Simulation summary

With DFT-HSE06, we obtain for a randomly substituted solid solution of MoₓW₁₋ₓS₂ (x = 0.256) (R3m) an E_c(k ≈ (0.18, 0.18, 0)) − E_VBM of 1.57 eV.
With DFT-HSE06, we obtain for a random alloy of CuSc0.9Ga0.1O2 (R-3m) an E_c(Γ) − E_VBM of 3.76 eV.
Calculations on a randomly substituted solid solution of GeₓZn₁₋ₓTe (x = 0.867) (R3m) with DFT-HSE06 yield an E_c(k ≈ (0.37, 0, 0.44)) − E_VBM of 1.17 eV, an E_g to the CB edge at the BZ-boundary k-point (0, 0, 1.5) of 1.33 eV and an E_c(k ≈ (0, 0, 1.2)) − E_VBM of 1.56 eV.
Calculations on a randomly substituted solid solution of Zr(Te₁₋ₓSₓ)₂ (x = 0.7595) (P3̄m1) with DFT-HSE06 yield an E_c(k ≈ (0, 0.35, 0.33)) − E_VBM of 1.04 eV.